## wurtzite gallium nitride in No. 186, Cr replacing Ga (Cr_Ga), charge +1, spin 1, about C3v symmetry, nucleus: Ga with 4 N at 1.94 to 1.99 Å, 3.2 Å from the atom with the most spin, mean of 3 alike
PBEsol on HSE06 geometries results
⁶⁹Ga quadrupole coupling constant: 13.7 MHz
spin density integrated over the atom's Voronoi cell: 0.008 electrons